Calculated properties

formula & symmetry & theory & formation energy [eV/atom] \\
\hline
intermetallic Ca₂Rh₃IrSn₄ & P4̄m2 & DFT (r2SCAN) & -0.6 \\
SrPbHf₂O₆ (strontium lead hafnium oxide) & Imm2 & DFT (r2SCAN) & -3.2 \\
intermetallic La₆YMg₂ & Fmmm & DFT (r2SCAN) & 0.0 \\
CsRb2YF6 & C2/m & DFT (r2SCAN) & -3.5 \\
RhPdPt6 & P4/mmm & DFT (r2SCAN) & 0.0 \\
Na₃Er₂SbTe₆ & C2/m & r2SCAN+rVV10 & -1.2 \\
Sr₂CuAu₃Sb₄ (strontium copper gold antimonide) & P4̄m2 & r2SCAN+rVV10 & -0.5 \\
Tl₄Ac₃ScS₈ (thallium actinium scandium sulfide) & R3̄m & r2SCAN+rVV10 & -1.6 \\
BaAgMgF6 & C2/m & DFT (r2SCAN) & -3.1 \\
Au₂SbAs & R3̄m & DFT (r2SCAN) & 0.1 \\
Zr2Fe2Al & Cmmm & DFT (r2SCAN) & -0.2 \\
CsLaCuF₆ (cesium lanthanum copper fluoride) & Imma & r2SCAN+U & -3.3 \\